Simulation summary

formula & case & functional & remark & result \\
\hline
amorphous In-Ga-Zn-O (In:Ga:Zn = 2:3:1) & Ga atom (bonded to 5 O at 1.83 to 2.06 Å), defect-free, quenched sample 6 & r2SCAN & such values missed their lab check; a learned potential made the glass & ⁷¹Ga C_Q -7.0 MHz; asymmetry η$_{Q}$ of the quadrupole coupling tensor 0.78 \\
Ga-Zn-O in the amorphous phase (Ga:Zn at. ratio 1:1) & Ga atom (bonded to 4 O at 1.84 to 1.87 Å) (the higher in coupling of 2 such), defect-free, quenched sample 6 & HSE06 on r2SCAN geometries & such values missed their lab check; a learned potential made the glass & ⁷¹Ga C_Q -4.5 MHz \\
In-Ga-O in the amorphous phase (In:Ga at. ratio 1:5) & Ga atom (bonded to 5 O; 3.95 Å from the defect) at an O vacancy with one H 2.2 Å away (charge -1; as H on metal; the missing O was bonded to 3 Ga; the metals nearest to the vacant site are Ga at 1.5 Å, Ga at 1.6 Å, Ga at 2.2 Å, In at 3.2 Å and Ga at 3.4 Å) & LAK on r2SCAN geometries & such values missed their lab check; a learned potential made the glass; metals trap two of the electrons, and in HSE06 such forms are almost never as stable as charge +1 & ⁷¹Ga C_Q -20.5 MHz \\
amorphous In-Ga-Zn-O (In:Ga:Zn = 1:2:1) & Ga atom (bonded to 5 O; 3.64 Å from the defect) at an O vacancy (charge 0; the missing O was bonded to 1 In and 2 Ga; nearest metals Ga at 1.6 Å, In at 1.9 Å, Ga at 2.4 Å, Zn at 2.8 Å and In at 3.6 Å) & r2SCAN & such values missed their lab check; a learned potential made the glass; the sign means little, as η is near 1 & ⁷¹Ga C_Q 9.6 MHz; asymmetry η$_{Q}$ of the quadrupole coupling tensor 0.97 \\